Task: estimate the r²SCAN result for Sc5Ge2Bi2 (space group Cmce, orthorhombic).
Answer: nearest-neighbour Sc–Ge distance 2.74 Å and nearest-neighbour Sc–Bi distance 2.98 Å

Q: What does r²SCAN give for Fe3Mg2P (space group R-3m, rhombohedral)?
A: The nearest-neighbour Fe–P distance is 2.37 Å and the nearest-neighbour Mg–Fe distance is 2.77 Å.

Task: estimate the r²SCAN result for Tl2Mo2O7 (space group P-1).
Answer: nearest-neighbour Mo–O distance 1.73 Å and nearest-neighbour Tl–O distance 2.65 Å

Task: estimate the r2SCAN+rVV10 result for Sr4SbAs (space group P4/mmm, tetragonal).
Answer: nearest-neighbour Sr–As distance 3.23 Å and nearest-neighbour Sr–Sb distance 3.35 Å